Calculated properties

Hf1 Si4 Ta2 Ti1 in No. 25 was studied in DFT (r2SCAN), where its density of states within about 0.2 eV of the Fermi energy equals 0.441 states/eV per atom.
Within DFT (r2SCAN), ZrTaSiGe in Pmm2 is found to have a density of states within about 0.2 eV of the Fermi energy of 0.368 states/eV per atom.
Within DFT (r2SCAN), niobium dioxide (NbO2) in No. 136 (with the lattice vectors of TiO2) is found to have a density of states within about 0.2 eV of the Fermi energy of 0.582 states/eV per atom.
Within DFT (PBE), Co2 Ge1 Ni2 Si3 in No. 6 is found to have a density of states within about 0.2 eV of the Fermi energy of 0.332 states/eV per atom.
Within DFT (PBEsol), Sb4 Ta3 Zr3 in No. 38 (remark: doubtful) is found to have a density of states within about 0.2 eV of the Fermi energy of 0.774 states/eV per atom.
Mg4 N4 Re1 in No. 215 ((001)-plane biaxial strain: +3%) was studied in LAK, where its density of states within about 0.2 eV of the Fermi energy equals 0.709 states/eV per atom and its highest spin moment of any atom equals 0.000 μ_B.
Cr1 F6 Sn1 in No. 148 (with the lattice vectors of CuSnF6) was studied in DFT (PBE), where its density of states within about 0.2 eV of the Fermi energy equals 0.391 states/eV per atom, its electron spin polarization in an energy window around EF equals 4.50 % and its highest spin moment of any atom equals 2.957 μ_B.
Within SCAN, Ge2 Sn1 in No. 44 (remark: doubtful) is found to have a density of states within about 0.2 eV of the Fermi energy of 0.034 states/eV per atom.
Within RPBE, C1 N2 Ta3 in No. 38 ((001)-plane biaxial strain: -2.4%) is found to have a density of states within about 0.2 eV of the Fermi energy of 0.207 states/eV per atom.
ordered Al0.5Ga0.5As in No. 164 was studied in DFT-LDA, where its density of states within about 0.2 eV of the Fermi energy equals 0.450 states/eV per atom.
Within DFT (r2SCAN), trizinc diantimonide (Zn3Sb2) in No. 224 (under 1.5 GPa) (remark: doubtful) is found to have a density of states within about 0.2 eV of the Fermi energy of 0.230 states/eV per atom.
Within DFT (PBE), Mo1 N2 Zr1 in No. 164 (with the lattice vectors of NbMoN2) is found to have a density of states within about 0.2 eV of the Fermi energy of 0.288 states/eV per atom.
Within PBE+D3(BJ), GaVS2Se2 in P-6m2 is found to have a density of states within about 0.2 eV of the Fermi energy of 0.680 states/eV per atom, an electron spin polarization in an energy window around EF of -35.30 % and a highest spin moment of any atom of 0.872 μ_B.
Ga2 Ta3 in No. 127 ((110)-plane biaxial strain: +2%, cell clamped out of plane) was studied in DFT (PBE), where its density of states within about 0.2 eV of the Fermi energy equals 0.351 states/eV per atom, its elastic strain energy equals 16.51 meV atom⁻¹ and its average in-plane stress (σxx + σyy)/2 (tensile > 0) equals 7.713 GPa.
A two-dimensional crystal of S4 Sc2 Zn1 (with the lattice vectors of ZnAl2S4) was studied in PW91, where its density of states within about 0.2 eV of the Fermi energy equals 0.344 states/eV per atom.
Within DFT (r2SCAN), Ge1 Li3 in No. 225 is found to have a density of states within about 0.2 eV of the Fermi energy of 0.324 states/eV per atom and an average electron speed at the Fermi level of 7.727 10⁵ m/s.